Calculated properties

Within DFT-HSE06, a Cl dopant on a S site (site 5 of 6) in Cd1 Mg3 S6 Zn2 (No. 160) (site fraction 1/18) is found to have a theoretical energy separation between the highest filled and lowest empty states of 0.000 eV.

A neutral In vacancy in InGaB2N4 (I-42m) (32-atom cell) was studied in DSH, where its theoretical energy separation between the highest filled and lowest empty states equals 0.000 eV, its total magnetic moment per cell equals 3 μ_B and its largest single-site spin moment (m$_{max}$) equals 0.555 μ_B.

Within DFT-HSE06, a Pb dopant on an Au site in Ac1 As1 Au1 H1 (No. 156) (site fraction 1/8) is found to have a theoretical energy separation between the highest filled and lowest empty states of 0.000 eV.

Zr substituting for Nb (4-fold site) in NaNb3O8 (Pmmn) (1 in 12) was studied in HISS, where its theoretical energy separation between the highest filled and lowest empty states equals 2.353 eV, its total magnetic moment per cell equals 1 μ_B and its largest single-site spin moment (m$_{max}$) equals 0.483 μ_B.